| Formula | Symmetry | Case | Functional | Result |
|---|---|---|---|---|
| Y2NiAl4Ge2 | I4/mmm | - | PBEsol | formation enthalpy -0.68 eV/atom |
| In₂Ti₅ | C2/m | - | r²SCAN | atomic volume 18.2 A^3/atom |
| AuScSn | P6̄2m | - | optPBE-vdW | DOS near EF (about ±0.2 eV) 0.629 states/eV per atom |
| Al₂PbRb₂Sn | P4mm | on the lattice of Rb2In2PbSn | PBEsol | theoretical bandgap 0.00 eV |